DFT results

TaSeS (R3m, no. 160)
functional: r2SCAN+rVV10
bulk modulus: 50 GPa

PrPtF7 (P21/c, no. 14)
functional: r²SCAN
electron density of states mass: 10 m_e
effective density of conduction states at 300 K: 7.9e+20 per cm³
distance to the next conduction band: 0.00 eV
hole mass: 9.2 m_e
hole density of states mass: 16 m_e
effective density of valence states at 300 K: 1.6e+21 per cm³

Y8P3NS3 (R-3m, no. 166)
functional: r²SCAN
mean Bader charge (Y): 1.67 e
mean Bader charge (P): -2.11 e
mean Bader charge (N): -2.04 e
mean Bader charge (S): -1.67 e

LiPr2OsO6 (P21/c, no. 14)
functional: r²SCAN
distance to the next valence band of its spin: 0.09 eV

Heusler Cu2TiAl
functional: r²SCAN
electrons per atom (filled shells, Cu 3d): 9.7
band centre from the Fermi level (filled shells, Cu 3d): -4.01 eV
electrons per atom (filled shells, Ti 3d): 3.1
band centre from the Fermi level (filled shells, Ti 3d): -2.36 eV
electrons per atom (filled shells, Al 3p): 2.9
band centre from the Fermi level (filled shells, Al 3p): -3.66 eV

CuCrHfSe4 (Imma, no. 74)
functional: r²SCAN
electron density of states mass: 0.27 m_e
effective density of conduction states at 300 K: 3.5e+18 per cm³
distance to the next conduction band of its spin: 0.14 eV
hole mass: 0.52 m_e
hole density of states mass: 0.74 m_e
effective density of valence states at 300 K: 1.6e+19 per cm³

CsNa2Tl3Cl6 (C2/m)
functional: r2SCAN+rVV10 shifted to the HSE06 gap
refractive index at long wavelengths: 1.85
electronic permittivity: 3.43
refractive index at 589 nm: 1.90
birefringence at long wavelengths: 0.023
birefringence at 589 nm: 0.025
Abbe number: 25

Ba3Pd2In3 (Cmcm)
functional: r²SCAN
reflectance (450 nm): 46 %
reflectance (550 nm): 49 %
reflectance (633 nm): 52 %
reflectance (650 nm): 55 %

γ-La
functional: r²SCAN
states at the Fermi level per eV per atom of its element (La 5d): 1.24
states at the Fermi level per eV per atom of its element (La 4f): 0.13

AgTa4Te8 (R-3m, no. 166)
functional: r2SCAN+rVV10
states at Fermi level with spin-orbit coupling: 0.58 per eV per atom

Ba2CuGa3Ge4 (P-4m2)
functional: r²SCAN
formation energy: -0.4 eV/atom

Fr2US4 (I4/mmm, no. 139)
functional: r2SCAN+rVV10
field gradient Vzz (Fr): 1.37 ×10²¹ V/m²
field gradient's asymmetry (Fr): 0.00

Mg2Rh2IrZn5 (P4/mbm, no. 127)
functional: r²SCAN
reflectance (450 nm): 45 %
reflectance (550 nm): 43 %
reflectance (633 nm): 43 %
reflectance (650 nm): 43 %

RbCo2MnBr8 (R-3, no. 148)
functional: r2SCAN+U+rVV10
magnetisation: 0.067 T
spin polarisation at Fermi level: -96 %

K2Mn2(P2O7)F2 (Pbcn, no. 60)
functional: r2SCAN+U shifted to the HSE06 gap
refractive index at long wavelengths: 1.57
electronic permittivity: 2.48
refractive index at 589 nm: 1.59
birefringence at long wavelengths: 0.015
birefringence at 589 nm: 0.016
Abbe number: 71

CuC10O2N2H8S2 (P-1, no. 2)
functional: r2SCAN+rVV10
other spins edge below the valence band top: 0.12 eV
other spins edge above the conduction band bottom: 1.11 eV